Computed values

a free-standing (101) film of 6 cation layers cut from anatase (I41/amd) TiO2, 2×1 cell, bare, doped with 2 Ga for Ti and 1 O vacancy per 39 Å² cell, dopants in the outermost cation layer by r2SCAN+rVV10 (remark: not checked against measurements) => solution energy (taking up β-Ga2O3 and giving off rutile TiO2) 0.618 eV per Ga, change on doping in the vacuum-level step (face near the dopants minus far face) -0.45 eV